First-principles data

According to r2SCAN meta-GGA, ZrCo₂Zn (P4/mmm) has an optical dielectric constant (real part, 633 nm) of 7.2 and an imaginary relative permittivity (2nk) at 633 nm of 27.
According to r2SCAN meta-GGA, Ba₃Pd₄Al₇ (C2/m) has an average volume of barium atoms by Bader partitioning of 28.1 Å³, an average volume of palladium atoms by Bader partitioning of 30.9 Å³ and an average volume of aluminum atoms by Bader partitioning of 16.2 Å³.
According to r2SCAN meta-GGA, VFe₂Pd (P4/mmm) has a nearest-neighbour bond length d(Fe–Pd) of 2.64 Å and a nearest-neighbour bond length d(V–Fe) of 2.64 Å.
At the r²SCAN+rVV10 level, TlCuAsSe3 (P21/m) shows a main component Vzz of the EFG tensor at Tl of -4.66 ×10²¹ V/m², an EFG asymmetry (Tl) of 0.05, a main component Vzz of the EFG tensor at Cu of 3.89 ×10²¹ V/m², an EFG asymmetry (Cu) of 0.88, a magnitude of e²qQ/h at the Cu site of 20.7 MHz and a highest NQR transition frequency for Cu of 11.6 MHz.